## solid Hf(C7H15N2O)4 (C7H15N2O has SMILES CCN(C)C([O-])=NC(C)C), P21/c phase, molecular solid, 4 formula units in each primitive cell
rev-vdW-DF2 results
ρ: 1.461 g/cm^3
lattice parameter (unique axis): 19.379 Å

## dissociative electron attachment to gas-phase InBr₃(CO) producing InBr₃⁻ and CO
CCSD(T)//ωB97X-D3(BJ) results
remark: not checked against measurements
0 K thermochemical threshold energy: -2.13 eV

## pair of neutral N and Al atoms in vacuum, lowest state found, E_int/V_nn, with V_nn the nuclear repulsion energy
scalar-relativistic r²SCAN results
remark: not checked against measurements
interatomic screening function at 1.3 Å separation: 0.00227
interatomic screening function at 1.4 Å separation: -9.68e-05
interatomic screening function at 1.5 Å separation: -0.00156

## displacement of 2 H₂O from [Ni(H₂O)₆]²⁺(aq) by C₂H₇NO(aq) to form [Ni(C₂H₇NO)(H₂O)₄]²⁺(aq), ligand, in any protonation state: ethanolamine
PBE0-D3(BJ)/SMD//B3LYP-D4 with no outer waters results
remark: the same calculation in ωB97M-V/SMD missed its lab check; the method's mean absolute error on like measurements is 8.8 log units
lg K for complex formation at 25 °C: 8.8

## amorphous SiO2 with 4.1 OH per nm², C atom (in a molecule with no bond to the surface; bonded to 2 H and 2 C; one of 2 alike) of intact adsorbed trimethyl(pyrrolidino)silane, coverage 0.69 per nm²
HSE06 ΔSCF on r²SCAN+rVV10 geometries results
remark: its lab check passed, but had no case like this; one small patch, and a learned potential made the glass; the surface is metastable, as it has a lower form; at best metastable, as a reacted form is lower
C 1s binding energy (referenced to the vacuum level of the adsorbate-free surface, calibrated to one measured line): 290.17 eV

## amorphous In-Ga-Zn oxide (In:Ga:Zn = 1:1:2), Zn atom (bonded to 4 O; 3.27 Å from the defect) at an O vacancy (charge 0; the missing O was bonded to 1 In, 1 Ga and 1 Zn; nearest metals Ga at 1.4 Å, In at 1.8 Å, Zn at 2.4 Å, Zn at 3.2 Å and Zn at 3.3 Å)
HSE06 on r²SCAN geometries results
remark: such values missed their lab check; a learned potential made the glass
⁶⁷Zn quadrupole coupling constant (C_Q): -18.6 MHz

## ordered Hf₀.₅Zr₀.₅O₂ (No. 7), point defect V_O, polar orthorhombic phase, Hf and Zr in alternate (001) planes, charge -1, spin 1/2, on the O site with 2 Hf and 2 Zr at a mean 2.19 Å, about C1 symmetry, nucleus: Hf with 6 O at 2.04 to 2.23 Å, 3.39 Å from the atom with the most spin
HSE results
net unpaired spin inside the atomic Voronoi polyhedron: 0.113 electrons
l = 0 projected spin population in the atom's PAW sphere: 0.002 electrons
p-orbital spin population in the atom's PAW sphere: 0.003 electrons
atomic d spin population ρ_d (PAW sphere): 0.060 electrons

## InGaZnO₄ (No. 10), V_In-W_In associate, Ga and Zn ordered in rows, charge +2, spin 1, on the In site with 6 O at a mean 2.19 Å and the In site with 6 O at a mean 2.19 Å, about C2 symmetry, nucleus: Zn with 5 O at 1.95 to 2.18 Å, 2.04 Å from the atom with the most spin, mean of 2 alike
HSE results
remark: the isotropic part lacks core polarization
⁶⁷Zn HFC tensor eigenvalue of least magnitude: -7.57 MHz
zinc-67 hyperfine interaction along the principal axis of intermediate coupling strength: -10.8 MHz
⁶⁷Zn HFC tensor eigenvalue of greatest magnitude: -12.0 MHz